| compound | space group | case | theory | average volume per atom [A^3/atom] |
|---|---|---|---|---|
| Mg2Cd3Se5 | I-4m2 | +0.5% biaxial strain in the (001) plane | DFT (PBEsol) | 27 |
| Sc2Pb | #194 | - | r²SCAN-L | 23 |
| Rh5Pb3 | Cmmm | - | r²SCAN+SOC | 17 |
| SnSi2 | Imm2 | - | GFN1-xTB (tight binding) | 25 |